First-principles data

| Formula | Symmetry | Theory | Result |
|---|---|---|---|
| ordered Sr0.5Ca3.5Mn3AlO10 | P1, triclinic | r2SCAN+U | principal component of the electric field gradient at the strontium site -3.44 ×10²¹ V/m²; strontium electric field gradient (EFG) asymmetry parameter 0.21; Sr NQCC (absolute value) 25.4 MHz; maximum strontium nuclear quadrupole resonance (NQR) frequency 4.21 MHz |
| Sc3O2F5 | Pnma, orthorhombic | r2SCAN | bandgap (r2SCAN, SOC not included) 5.39 eV |
| CaMgPd | Pnma, orthorhombic | r2SCAN | C_abs/V of a small sphere in water (400–700 nm) 31 μm²/μm³; C_abs/V of a small sphere in water (700–1350 nm) 4.6 μm²/μm³ |
| Hf2Rh3Sn | P-3m1, trigonal | r2SCAN | total DOS at the Fermi energy calculated with SOC 0.61 per eV per atom |
| Rh4GaAs | Pmc2_1, orthorhombic | r2SCAN | Re(ε) at 633 nm -2.8; optical dielectric constant (imaginary part, 633 nm) 26 |
| lanthanum disilicide | C2/m, monoclinic | r2SCAN | C_abs/V of a small sphere in water (400–700 nm) 14 μm²/μm³; C_abs/V of a small sphere in water (700–1350 nm) 6.0 μm²/μm³ |
| Rb4OIBr | Cmcm, orthorhombic | r2SCAN+SOC | spin-orbit-induced spin splitting in the valence band 0.00 meV; VB spin-splitting coefficient α 0.00 eV Å; magnitude of the conduction-band spin splitting 0.00 meV; conduction-band spin-splitting coefficient α 0.00 eV Å |
| MnRu6Al5 | Cmmm | r2SCAN | Fermi-level density of states 0.67 per eV per atom |
| CuGaF6 | C2/m, monoclinic | r2SCAN+rVV10 | Ga NQCC (absolute value) 14.2 MHz; maximum gallium nuclear quadrupole resonance (NQR) frequency 7.38 MHz |
| ordered Mg0.5Zn0.5Te0.5Se0.5 | R3m, rhombohedral | r2SCAN+rVV10 | occupation n_3d per Zn atom 10; Zn 3d-band center vs. VBM (occupied states) -6.62 eV; occupation n_5s per Te atom 1.9; Te 5s-band center vs. VBM (occupied states) -10.83 eV; occupation n_5p per Te atom 5.1; Te 5p-band center vs. VBM (occupied states) -2.10 eV |
| C8H12CdCl2N6O6 | P-1, triclinic | r2SCAN+rVV10 | 24 component of the elastic stiffness tensor in Voigt notation 3.1 GPa; 25 component of the elastic stiffness tensor in Voigt notation -0.9 GPa; 26 component of the elastic stiffness tensor in Voigt notation 3.1 GPa; 34 component of the elastic stiffness tensor in Voigt notation 2.8 GPa; 35 component of the elastic stiffness tensor in Voigt notation -3.5 GPa; 36 component of the elastic stiffness tensor in Voigt notation 3.7 GPa |
| Y3AlSi3 | Cmcm, orthorhombic | r2SCAN | occupation n_4d per Y atom 2.2; mean energy of the filled yttrium 4d states measured from the Fermi level -2.07 eV; occupation n_3p per Al atom 2.2; mean energy of the filled aluminum 3p states measured from the Fermi level -3.36 eV; occupation n_3p per Si atom 3.0; mean energy of the filled silicon 3p states measured from the Fermi level -3.00 eV |